Simulation summary

At the DD-PBE0 on HSE06 geometries level, Au on Si's site next to N on Si's site in diamond cubic Si (space group Fd-3m) (charge +1, spin 1/2, about C1 symmetry, nucleus: Si with 4 Si at 2.32 to 2.36 Å, 6.09 Å from the atom with the most spin) (remark: the isotropic part lacks core polarization) shows a ²⁹Si Fermi contact term of -10.0 MHz and an anisotropic ²⁹Si hyperfine constant b (A∥ = a + 2b) of -4.74 MHz.